Formula  Case  Method  Remark  Energetically favoured charge state with EF at the top of the Al0.25Ga0.75N valence band [e]  Stable charge state at the CBM of Al0.25Ga0.75N [e]
an N vacancy near the interface of Al2O3 on Al0.25Ga0.75N(0001)  0.9 Å into the Al0.25Ga0.75N from interface 2, the N face, (000-1), of Al0.25Ga0.75N against Al2O3, at a site bonded to 1 Al + 3 Ga  HISS  one site in one model; shallow levels aren't counted; the defect moves or rebonds away from this site; includes a wider rearrangement of the stack  3  -1
Se-for-N substitution at a dangling-bond N back-bonded to two Si, near the Si3N4/Al0.25Ga0.75N interface on the polar faces  3.3 Å inside a-Si3N4, from interface 1, the metal face (0001) of Al0.25Ga0.75N against Si3N4  HSE  one site in one model; shallow levels aren't counted; the carrier is trapped on other atoms nearby  2  0.00